Y in bcc Mo at the Σ = 3 symmetric tilt boundary, GB plane (112), rotation axis [1-10], one impurity atom per 0.73 nm² | RPBE (remark: the same calculation in r2SCAN missed its lab check) | segregation energy from a substitutional site in bulk Mo (negative if bound) (most stable site): -0.19 eV